r2SCAN run on AgNbSiO5 (Cc) finished: density = 5.05 g/cm³, energy relative to competing phases = 22 meV atom⁻¹, atomisation energy per atom = 5.94 eV per atom
r2SCAN run on Y2CuAl (Fm-3m) finished: density = 4.91 g/cm³, energy relative to competing phases = 60 meV atom⁻¹, atomisation energy per atom = 4.24 eV per atom, D(EF) = 0.64 per eV per atom
r2SCAN run on BaZn2P2 (I4/mmm) finished: density = 5.15 g/cm³, energy relative to competing phases = 25 meV atom⁻¹, atomisation energy per atom = 3.17 eV per atom
r2SCAN run on Cd3Si8C8 (P-3m1) finished: density = 4.73 g/cm³, energy relative to competing phases = 44 meV atom⁻¹, atomisation energy per atom = 5.55 eV per atom, D(EF) = 0.05 per eV per atom
r2SCAN run on ScBr3(ClO2)2 (C2) finished: density = 2.88 g/cm³, energy relative to competing phases = 282 meV atom⁻¹, atomisation energy per atom = 2.92 eV per atom
r2SCAN+rVV10 run on RbIBrCl (Pnma) finished: density = 4.00 g/cm³, energy relative to competing phases = -9 meV atom⁻¹, atomisation energy per atom = 2.48 eV per atom
r2SCAN+rVV10 run on La3GaN (Pm-3m) finished: density = 6.45 g/cm³, energy relative to competing phases = -35 meV atom⁻¹, atomisation energy per atom = 5.08 eV per atom, D(EF) = 0.44 per eV per atom
r2SCAN+rVV10 run on δ-Ti3Hg (Pm-3m) finished: density = 8.03 g/cm³, energy relative to competing phases = 39 meV atom⁻¹, atomisation energy per atom = 4.00 eV per atom, D(EF) = 0.60 per eV per atom
r2SCAN run on LaYB2N2 (Amm2) finished: density = 5.85 g/cm³, energy relative to competing phases = 142 meV atom⁻¹, atomisation energy per atom = 6.26 eV per atom, D(EF) = 0.24 per eV per atom
r2SCAN+rVV10 run on K2Se3 (Cmc2_1) finished: density = 3.51 g/cm³, energy relative to competing phases = -40 meV atom⁻¹, atomisation energy per atom = 2.95 eV per atom; vs measured: density 3.31 g/cm³ (directly measured, not X-ray density)
rev-vdW-DF2 run on TlF (I41/amd) finished: density = 8.02 g/cm³, energy relative to competing phases = 11 meV atom⁻¹; vs measured: TlF (orthorhombic, Pbcm): density 8.36 g/cm³
r2SCAN run on WAsSe (Amm2) finished: density = 9.20 g/cm³, atomisation energy per atom = 4.68 eV per atom
r2SCAN run on Mn2Be (I4/mcm) finished: density = 5.63 g/cm³, atomisation energy per atom = 3.48 eV per atom, D(EF) = 0.342 per eV per atom
r2SCAN run on Li2IrCu (Pmmm) finished: density = 8.87 g/cm³, atomisation energy per atom = 3.64 eV per atom, D(EF) = 0.446 per eV per atom
r2SCAN run on RbOH (Cmc2_1) finished: density = 3.61 g/cm³, energy relative to competing phases = -194 meV atom⁻¹, atomisation energy per atom = 3.38 eV per atom; vs measured: RbOH (orthorhombic): density 3.2 g/cm³ (298 K)
r2SCAN run on Sr2TiGeO6 (P4/mmm) finished: density = 5.68 g/cm³, energy relative to competing phases = 19 meV atom⁻¹, atomisation energy per atom = 5.89 eV per atom